{"compound": "isolated neutral Si–P atom pair", "system": "lowest-energy electronic solution found, head-on encounter, energy as ECM", "method": "scalar-relativistic LDA", "remark": "not checked against measurements", "minimum internuclear distance at a collision energy of 1 eV [angstrom]": 1.514, "minimum internuclear distance at a collision energy of 3 eV [angstrom]": 1.463, "minimum internuclear distance at a collision energy of 10 eV [angstrom]": 1.339, "minimum internuclear distance at a collision energy of 30 eV [angstrom]": 1.142, "minimum internuclear distance at a collision energy of 100 eV [angstrom]": 0.849, "minimum internuclear distance at a collision energy of 300 eV [angstrom]": 0.613}